Computed values

HfSeS/W0.75Mo0.25Te2 vdW heterojunction by r2SCAN+rVV10 with HSE06 band edges (remark: unreliable, as it has next to no gap) -> conduction band discontinuity ΔEc (positive if higher in the top layer) -1.041 eV
SiO2/Si(110):K_i, abrupt interface, 1.59×10¹⁴ atoms/cm² by DFT-r2SCAN (remark: another sort of site lies lower; a nearly equal site gives another shift; a lone dopant may differ; an idealized interface; this method failed its lab check) -> interfacial segregation energy (Si bulk reference) -5.67 eV
Cu2CdSiS4(010)/GaSe(0001) (P63/mmc) stack by r2SCAN+rVV10 -> work of separation W_sep 0.28 J m⁻², minimum interfacial distance 3.24 angstrom, interface dipole barrier 0.23 eV
crystalline ScZrC2/a-HfO2, with 7 O/nm² at the interface by DFT-r2SCAN (remark: a learned potential made the glass; this method failed its lab check) -> effective gate work function φm,eff 4.663 eV
crystalline Pt3Ni on amorphous HfO2 with 2 O/nm² between them by DFT-r2SCAN (remark: a learned potential made the glass; this method failed its lab check) -> effective gate work function φm,eff 5.459 eV
Pnnm CaCl2(100) on P-3m1 Ag2BaS2(10-11) by r2SCAN+rVV10 with HSE06 band edges -> valence band discontinuity ΔEv (positive if higher in the film) -3.34 eV, conduction band discontinuity ΔEc (positive if higher in the film) 1.72 eV
Al0.8125Ga0.1875P0.6875Sb0.3125–Cd0.4375Zn0.5625S heterointerface, (110) orientation, at the in-plane lattice constant of Ge by HSE06 + SOC (remark: this method failed a lab check: barrier for electrons) -> conduction band discontinuity ΔEc (positive if higher in the second layer) -0.378 eV
WC(10-10)/IrP3(100) stack by r2SCAN+rVV10 -> minimum interfacial distance 1.75 angstrom, interface dipole barrier 0.35 eV